{"formula": "gaseous GaMe(AsH3)", "case": "name: (arsine)(methyl)gallium", "xc": "binary-encounter-Bethe (BEB) theory on G0W0 levels//ωB97X-D3(BJ)", "remark": "not checked against measurements", "electron-impact ionization rate coefficient (Maxwellian electrons, kT = 2 eV) [m³/s]": 9.3e-16, "electron-impact ionization rate coefficient (Maxwellian electrons, kT = 3 eV) [m³/s]": 5.2e-15, "electron-impact ionization rate coefficient (Maxwellian electrons, kT = 5 eV) [m³/s]": 2.6e-14, "electron-impact ionization rate coefficient (Maxwellian electrons, kT = 10 eV) [m³/s]": 1.1e-13}
{"formula": "gas-phase ion-pair formation e⁻ + ScH(OiPr)2 → Sc(OiPr)2⁺ + H⁻ + e⁻", "xc": "B2GP-PLYP-D3(BJ)//ωB97X-D3(BJ)", "remark": "not checked against measurements", "thermochemical threshold energy at 0 K [eV]": 8.02}
{"formula": "gas-phase reaction SiH2I2 + (CH3)2NNH2 → SiH2INHN(CH3)2 + HI", "xc": "ωB97M-V//ωB97X-D3(BJ)", "Eckart tunneling factor at the highest transition state (100 °C)": 1.4, "Eckart tunneling factor at the highest transition state (200 °C)": 1.3, "Eckart tunneling factor at the highest transition state (300 °C)": 1.2, "Eckart tunneling factor at the highest transition state (400 °C)": 1.1}
{"formula": "monoclinic zirconia", "sg": "#14", "case": "(Nb_Zr–H_i) defect complex, lowest-energy configuration for each charge state", "xc": "HSE06 hybrid DFT", "remark": "the supercell may bias an open shell's anisotropy; not checked against measurements", "slope of the formation energy with tensile biaxial strain in the (001) plane (charge -1, Fermi level at the valence band top) [meV/%]": -107, "slope of the formation energy with tensile strain under uniaxial stress along [100] (charge -1, Fermi level at the valence band top) [meV/%]": -53}